First-principles data

compound & space group & system & method & remark & formation energy [eV per atom] \\
\hline
Ag$_6$CdGa & P4/mmm & - & LDA & - & -0.05 \\
ordered AlTe$_{0.5}$Se$_{0.5}$ & P-6m2 & - & r2SCAN+D3(BJ) & - & -0.58 \\
Pt$_7$AuSn & Imm2 & - & GGA-PBEsol & - & -0.13 \\
HfVSi & P4/nmm & - & GGA-PBEsol & - & -0.77 \\
LiB3S5 & P1 & - & BLYP+D3(BJ) & doubtful: it includes the strain energy of another functional's geometry & -0.81 \\
CoAuSn6 & R-3 & - & r²SCAN & - & 0.11 \\
Sc$_3$SnO$_2$ & P6$_3$/mmc & - & LDA & - & -2.58 \\
BaAgIn$_6$ & P4/mmm & - & HSE & doubtful: it includes the strain energy of another functional's geometry & -0.31 \\
CaMg$_2$CdTe$_3$Se & Cmcm & - & GGA-PBEsol & - & -0.93 \\
monoclinic cobalt monogermanide & - & - & optPBE-vdW & - & -0.17 \\
NaTlIn$_2$Cl$_4$ & P2/m & - & HSE & doubtful: it includes the strain energy of another functional's geometry & -1.11 \\
Sr2RhZn & P21/m & - & mBEEF & doubtful: it includes the strain energy of another functional's geometry & -0.33 \\
V$_9$W$_4$ & R-3m & - & HSE & doubtful: it includes the strain energy of another functional's geometry & -0.06 \\
CrCo2Sn & Fm-3m & - & RPA@PBEsol & doubtful: it includes the strain energy of another functional's geometry & 0.03 \\
Hg$_3$SnSe$_2$Te$_2$ & P4mm & - & MS0 & doubtful: it includes the strain energy of another functional's geometry & -0.16 \\
BaAg$_2$HfSe$_4$ & I222 & - & PET-OMAD-S (machine-learned potential) & - & -0.97 \\
MgCu2SiSSe3 & Cm & Cm order with 50% unlike pairs & r²SCAN & - & -0.67 \\
Ag2NiAu9 & C2/m & - & HSE & doubtful: it includes the strain energy of another functional's geometry & 0.03 \\
SrLaPSe & R3m & - & GGA-PBEsol & - & -1.76 \\
Ca$_4$Hf$_3$O$_{10}$ & I4/mmm & - & SevenNet-0 (machine-learned potential) & - & -3.25 \\
NbPt2 & Fd-3m & - & LDA & - & -0.29 \\
Sn$_2$Se & P6$_3$/mmc & - & r²SCAN & - & -0.02 \\
CaSc$_2$In$_4$ & I4/mmm & - & r²SCAN & - & -0.53 \\
Cu7Ag & Fm-3m & - & PET-OMat-S (machine-learned potential) & - & 0.06 \\